Computed values

Sc4Ga2O (space group I4/mmm), (100) surface, 8.4 Å film by LDA => average DOS within approximately ±0.2 eV of the Fermi level 0.824 states/eV per atom
Ba2Ir2BGe2 (space group C2/m), (010) surface, 6.4 Å film by r2SCAN+SOC => computed band-gap energy 0.00 eV
La4SnPbO10 (space group P2/m, No. 10) by r²SCAN => effective mass of electrons 0.47 m_0
YFeSi (space group P4/nmm), (100) surface, 8.0 Å film by PBEsol => average DOS within approximately ±0.2 eV of the Fermi level 1.071 states/eV per atom, spin polarization near the Fermi level -32.98 %, highest spin moment of any atom 1.061 μ_B
Sn2O3 (space group C2/m), sheet, 1 layer by HISS => effective mass of electrons 0.48 m_0
SnZnO2 (space group P-1, No. 2), neutral Sn_{i} defect, 32-atom simulation cell by r²SCAN => computed largest energy gap near the Fermi level 0.580 eV, computed electronic gap between occupied and empty levels 0.580 eV
HfNb2VN4 (space group P3m1, No. 156), neutral Hf_{Nb} defect (site 1 of 2), 32-atom cell, μ_i = μ_i(pure element) by MACE-MPA-0 (machine-learned potential) => formation energy E_f -1.20 eV
Y2Rh2In (space group Immm) by PBEsol => minimum optical phonon frequency ω_min at the Γ point (imaginary modes negative) 84.29 cm-1
hexagonal PdTe by MS-PBEl => average DOS within approximately ±0.4 eV of the Fermi level 0.489 states/eV per atom
Al2S2ClBr (space group Cm, No. 8), N_{S} defect (site 2 of 2), sublattice concentration 1/12 by rVV10 => ΔE_sub 2.24 eV
Li2NbVSe4 (space group P-6m2, No. 187) by r²SCAN => effective mass of electrons 0.95 m_0
low-cristobalite AlPO4(110) surface, t_film = 5.1 Å by LDA (remark: doubtful: it includes the strain energy of another functional's geometry) => surface energy per unit area 0.66 J/m²
Ru2CoNi (space group P-6m2), (11-20) surface, 3.9 Å film by PBEsol => average nearest-neighbour interatomic distance 2.386 Å, vertical distance between the film's topmost and bottommost nuclei 2.415 Å, smallest interatomic separation 2.325 Å
2H-WTe2, Mg_{W} defect, sublattice concentration 1/8 by r2SCAN+rVV10 => lattice constant a 3.556 Å, c lattice constant 14.42 Å, average distance from the dopant site to its 6 nearest neighbors 2.870 Å, relative change in volume per atom 2.421 %
Sc3MoN4 (space group P2/c, No. 13), neutral v_{Mo} defect, 32-atom simulation cell by r²SCAN => average DOS within approximately ±0.4 eV of the Fermi level 0.186 states/eV per atom
KCdSbCl6 (space group P312, No. 149), neutral H_{i} defect, 27-atom cell, μ_i = μ_i(pure element) by PBEsol => formation energy E_f 1.54 eV
CdZn3S2Te2 (space group P3m1, No. 156) by r²SCAN => direction-averaged hole mass m_h (harmonic mean) 0.293 m_0
Ti2Mo2SSe7 (space group P3m1), neutral Ti vacancy (site 1 of 2), 36-atom cell by GFN1-xTB (tight binding) (remark: doubtful: the cells may differ in a second way, such as a distortion that only some of them made, so their differences needn't come from the stated change) => average DOS within approximately ±0.4 eV of the Fermi level 0.606 states/eV per atom
Mn3Co (space group Pm-3m, No. 221), Ir_{Co} defect, sublattice concentration 1/8 by HSE06 (remark: doubtful: it includes the strain energy of another functional's geometry) => ΔE_sub -0.87 eV
BaMgAsH (space group P4/nmm), (101) surface, 11.9 Å film by HSE06 => electron affinity χ 2.92 eV
LaY5Bi6 (space group C2/m, No. 12) by HSE06 => computed band-gap energy 0.00 eV
LaSb2(100) surface (space group P4/nmm, No. 129), t_film = 13.6 Å by LDA => vacuum work function 3.20 eV
AlNbO4(010) surface (space group C2/c, No. 15), t_film = 10.1 Å by PBEsol => electron affinity χ 4.13 eV
Sc2ZrIn(100) surface (space group I4/mmm, No. 139), t_film = 13.1 Å by LDA (remark: doubtful: it includes the strain energy of another functional's geometry) => surface energy per unit area 1.59 J/m²
MnSe (space group R-3m, No. 166), As_{Se} defect (site 1 of 2), sublattice concentration 1/12 by PBEsol (remark: not the ground state) => average DOS within approximately ±0.4 eV of the Fermi level 0.738 states/eV per atom, spin polarization near the Fermi level -17.15 %, total magnetization of the cell 47.34 μ_B, highest spin moment of any atom 3.789 μ_B
BaCoP2O7 (space group P-1, No. 2), Sn_{P} defect (site 2 of 2), sublattice concentration 1/8 by HSE06 => computed largest energy gap near the Fermi level 2.035 eV, computed electronic gap between occupied and empty levels 2.035 eV, total magnetization of the cell 13 μ_B, highest spin moment of any atom 3.044 μ_B
heazlewoodite-type Ni3Se2(10-10) surface, t_film = 6.9 Å by HSEsol (remark: doubtful: it includes the strain energy of another functional's geometry) => surface energy per unit area 0.96 J/m²
SrRh2Ga2 (space group I4/mmm), (100) surface, 4.3 Å film by SOGGA => vacuum work function 3.77 eV
Mg3Ni2In2(11-20) surface (space group R-3m, No. 166), t_film = 11.2 Å by BEEF-vdW (remark: doubtful: it includes the strain energy of another functional's geometry) => surface energy per unit area 0.91 J/m²
BaSi4O9 (space group P-6c2, No. 188), H_{O} defect (3-fold site), sublattice concentration 1/18 by PBEsol => ΔE_sub 6.88 eV
PuNiGa (space group P31m, No. 157), Ca_{Pu} defect, sublattice concentration 1/9 by MACE-MPA-0 (machine-learned potential) (remark: not the ground state) => ΔE_sub 0.34 eV
Cu3AsS4 (space group P-43m, No. 215), Nb_{Cu} defect, sublattice concentration 1/12 by r²SCAN (remark: doubtful: the average over energy may be far from the value at the Fermi level itself, and can even change the other way) => average DOS within approximately ±0.4 eV of the Fermi level 0.313 states/eV per atom